Calculated properties

DFT-PBEsol gives a film, in (110) orientation, of In$_2$Sc$_3$Mg (thickness of about 8 Å, with substitution of the outermost In by Ga) a density of electronic states g(E) within roughly 0.2 eV on either side of the Fermi level of 1.301 states/eV per atom.